formula  symmetry  case  method  result
Fe2CoPd  P4/mmm  -  PBEsol  total magnetic moment per atom 1.84 μB/atom
AuO2  Cmcm  +1.5% biaxial strain in the (001) plane  PBE+D3(BJ)  atomic volume 13.9 Å³ per atom
GaSc3O6  R-3  -  HSE06  calculated energy gap 6.03 eV
Rh2P  Fm-3m  -  PBEsol  incompressibility 255 GPa